{"compound": "a-HfO2 (6.7 OH/nm²) bearing O-Ru(C6H6)(chd·H)* formed by O-H* + Ru(C6H6)(chd) → O-Ru(C6H6)(chd·H)*", "system": "H2 adsorbed, A = 1.19 nm², P = 10 Pa", "method": "transition-state theory on rev-vdW-DF2//r2SCAN+rVV10", "remark": "not checked against measurements; one patch of a glass that a learned potential made", "log10 of the equilibrium site occupancy (fraction of sites) by the intact molecule at 250 °C, neglecting reactions": -7.2}
{"compound": "W (110), bare", "system": "reaction Mo(NMe2)4 → C8H23MoN4* + H* (by C-H scission; Mo(NMe2)4 = tetrakis(dimethylamido)molybdenum) at a full inhibitor layer of aniline (bound by aniline → C6H6N* + ½ H2; 2.7 per nm²), less one molecule per cell,, A = 1.48 nm², P = 10 Pa", "method": "transition-state theory on rev-vdW-DF2//r2SCAN+rVV10", "remark": "not checked against measurements; an unconfirmed saddle; assumes that the H is carried off; its electronic state is in doubt; with estimated vibrations", "log10 of the site-normalised net rate (s⁻¹) at 150 °C, parallel reactions not considered": -3.6, "log10 of the site-normalised net rate (s⁻¹) at 250 °C, parallel reactions not considered": -4.1, "log10 of the site-normalised net rate (s⁻¹) at 350 °C, parallel reactions not considered": -4.4}
{"compound": "Si0.5Ge0.5(100)-2×1 surface with one hydrogen atom bonded to each end of every dimer", "system": "reaction Si-H* + Si3H8 → Si-SiH(SiH3)2* + H2, cell footprint 1.22 nm²", "method": "rev-vdW-DF2//r2SCAN+rVV10", "remark": "not checked against measurements; one random arrangement of the alloy", "reaction energy to the adsorbed products, relative to the separated reactants [eV]": -0.59, "reaction energy to the fully separated products, referenced to the separated reactants [eV]": -0.53, "desorption energy E_des of the gas-phase product [eV]": 0.06}
{"compound": "bare TiN(100) slab", "system": "reaction Ru(EtCp)2 → C14H17Ru* + H* (by C-H scission, on the surface's metal atoms; Ru(EtCp)2 = bis(ethylcyclopentadienyl)ruthenium) at a full inhibitor layer of p-toluidine (bound by toluidine → C7H8N* + ½ H2; 5.6 per nm²), cell footprint 1.78 nm²", "method": "r2SCAN+rVV10", "remark": "not checked against measurements; a surface atom is drawn up, over an unknown barrier; from a constrained structure, not a true saddle; its electronic state is in doubt", "TS energy relative to separated reactants [eV]": 6.63, "energy barrier with respect to the adsorbed state [eV]": 7.20, "ΔE‡ shift of the TS level by the inhibitor (inhibited − uninhibited, best site on each) [eV]": 6.30}
{"compound": "bare C54-TiSi2(001)", "system": "reaction C4H9S* → C4H9* + S* at a full inhibitor layer of butanethiol (bound by BuSH → C4H9S* + H*; 5.1 per nm²), 1.57 nm² cell", "method": "r2SCAN+rVV10", "remark": "this method missed its lab check on layers' densities and losses; the slab has a lower form", "Ea [eV]": 0.97}
{"compound": "amorphous SiO2 with 4.1 OH per nm²", "system": "reaction O-[C3H9Si]* + LaCp3 → O-La(C5H5)2* + [C3H9Si]C5H5 (LaCp3 = tris(cyclopentadienyl)lanthanum) at a full inhibitor layer of (dimethylamino)trimethylsilane (bound by SiMe3(NMe2) + H* → SiC3H9* + C2H7N; 2.8 per nm²), 1.45 nm² cell", "method": "r2SCAN+rVV10", "remark": "not checked against measurements; a higher saddle may lie on the way; from a constrained structure, not a true saddle; one patch of a glass that a learned potential made; the slab has a lower form; the true top may be higher", "TS energy relative to separated reactants [eV]": 1.62}
{"compound": "β-Si3N4(0001) with 6.0 OH and 6.0 NH per nm², carrying the product of O-H* + Mo(C6H6)2 → O-Mo(C6H6)(C6H6·H)*", "system": "reaction Mo(C6H6)(C6H6·H)* + H2 → MoH(C6H6)(C6H6·H)* + H* (with that H on an atom that held the fragment), cell footprint 1.50 nm²", "method": "optB88-vdW//r2SCAN+rVV10", "remark": "not checked against measurements; a product has no bond to the surface, and might desorb; other bonds change too; the slab has a lower form", "reaction energy to the adsorbed products, relative to the separated reactants [eV]": -0.34}
{"compound": "bare Cu(111)", "system": "reaction [C6H6N]* + Hf(MeCp)2Me(OMe) → Me* + [C6H6N]Hf(MeCp)2(OMe) (Hf(MeCp)2Me(OMe) = methoxo(methyl)bis(methylcyclopentadienyl)hafnium) at a full inhibitor layer of aniline (bound by aniline → C6H6N* + ½ H2; 5.4 per nm²), less one molecule per cell,, 1.48 nm² cell, gas at 10 Pa", "method": "transition-state theory on optB88-vdW//r2SCAN+rVV10", "remark": "not checked against measurements; a surface atom is drawn up, over an unknown barrier; from a constrained structure, not a true saddle; the separated products may be too high; the top may be a constrained point on the way into the layer; with estimated vibrations", "log10 of the site-normalised net rate (s⁻¹) at 150 °C, parallel reactions not considered": -17.4, "log10 of the site-normalised net rate (s⁻¹) at 250 °C, parallel reactions not considered": -14.7, "log10 of the site-normalised net rate (s⁻¹) at 350 °C, parallel reactions not considered": -12.9}
{"compound": "H/Ge(100)-(2×1) at one H per dimer atom", "system": "reaction Ge-H* + aniline → Ge-NHPh* + H2, A = 1.28 nm², P = 10 Pa", "method": "transition-state theory on optB88-vdW//r2SCAN+rVV10", "remark": "r2SCAN+rVV10 missed its lab check on sticking probabilities; a lower path may exist; with estimated vibrations", "log10 of the site-normalised net rate (s⁻¹) at 150 °C, parallel reactions not considered": -17.8, "log10 of the site-normalised net rate (s⁻¹) at 250 °C, parallel reactions not considered": -14.5, "log10 of the site-normalised net rate (s⁻¹) at 350 °C, parallel reactions not considered": -12.3, "log10 of the site-normalised net rate (s⁻¹) at 450 °C, parallel reactions not considered": -10.6}
{"compound": "disordered RuO2 layer on Ru(0001), with 3.8 OH per nm² (a model of ruthenium's native oxide)", "system": "reaction HfCp(OMe)3 → Hf(OMe)3* + C5H5* (HfCp(OMe)3 = (cyclopentadienyl)trimethoxohafnium), 1.57 nm² cell", "method": "optB88-vdW//r2SCAN+rVV10", "remark": "r2SCAN+rVV10 missed its lab check on barriers; a lower path may exist; includes a change of the surface's moments; includes a rearrangement of the surface; its electronic state is in doubt; one patch of a glass that a learned potential made", "energy barrier with respect to the adsorbed state [eV]": 1.59}
{"compound": "amorphous Al2O3 surface bearing 7.2 OH groups per nm²", "system": "reaction O-H* + MoO2Cl2 → O-MoO2Cl* + HCl at a full inhibitor layer of pinacolborane (bound by HBpin + H* → BC6H12O2* + H2; 2.7 per nm²), less one molecule per cell,, A = 1.11 nm², P = 10 Pa", "method": "transition-state theory on ωB97M-V//r2SCAN+rVV10", "remark": "not checked against measurements; one patch of a glass that a learned potential made; other bonds change too; the slab has a lower form; with estimated vibrations", "base-10 logarithm of the reverse rate coefficient in s⁻¹ at 400 °C": 4.9, "Arrhenius activation energy for desorption of the gaseous product at 400 °C [eV]": 0.71, "log10 of the desorption rate constant of the gaseous product in s⁻¹ at 400 °C": 10.8}
{"compound": "Ru (0001), bare", "system": "reaction [C9H22NO3Si]* + Ru(tmm)(CO)3 → [C9H22NO3Si]Ru(tmm)(CO)2* + CO (Ru(tmm)(CO)3 = tricarbonyl(trimethylenemethane)ruthenium) at a full inhibitor layer of (3-aminopropyl)triethoxysilane (bound by APTES → SiC9H22NO3* + ½ H2; 1.3 per nm²), A = 1.57 nm², P = 10 Pa", "method": "transition-state theory on optB88-vdW//r2SCAN+rVV10", "remark": "not checked against measurements; from a constrained structure, not a true saddle; the final products' energy is unknown; with estimated vibrations", "log10 of the site-normalised net rate (s⁻¹) at 150 °C, parallel reactions not considered": -20.4, "log10 of the site-normalised net rate (s⁻¹) at 250 °C, parallel reactions not considered": -16.8, "log10 of the site-normalised net rate (s⁻¹) at 350 °C, parallel reactions not considered": -14.2}